Computed values

alpha-cristobalite SiO2 (101) surface, single silanol coverage 4.9 /nm², reaction O-H* + CoCl2(tmeda) → O-CoCl(tmeda)* + HCl (first ligand exchange; tmeda = tetramethylethylenediamine), 1.63 nm² surface cell | r2SCAN+rVV10 (remark: the saddle may be that of another motion) | Bader net atomic charge on the reacting Co atom, transition state 1.26 e | Bader net atomic charge on the reacting Cl atom, transition state -0.53 e